Computed values

* orthorhombic PbSnSTe (Pmmn, orthorhombic): PET-OMat-S (machine-learned potential) volume 30.0 Å³ per atom
* rhombohedral InBBi₂ (R3m, rhombohedral): DFT (PBE) formation energy 0.54 eV per atom